Formula & Space group & Functional & Orientationally averaged effective hole mass (harmonic average) [m_0] \\
\hline
AlTaO4 & C2/m & DFT-r2SCAN & 2.665 \\